r2SCAN+SOC predicts that the (1 1 0) facet of ZrPtZn2 in F-43m (6.7 Å thick film) has a surface energy of 1.49 J/m2.
HISS+SOC predicts that He_i[0] in Ca6Sn2O in P-3m1 (27-atom supercell) (remark: doubtful) has a calculated gap between filled and empty levels of 0.192 eV.
DFT (r2SCAN) gives Hf2TiGa2 in P4/mbm a lattice constant a of 6.983 Å and a lattice constant c of 3.769 Å.
DD-RSH-CAM predicts that KYRuH6 in F-43m has a calculated widest gap near the Fermi level of 4.757 eV and a calculated gap between filled and empty levels of 4.757 eV.